Simulation summary

A neutral Mg-site vacancy in wurtzite magnesium telluride (P63mc) (36-atom supercell at -0.75% (0001) epitaxial strain) was studied in B3LYP, where its maximum site-projected spin moment equals 0.275 μ_B.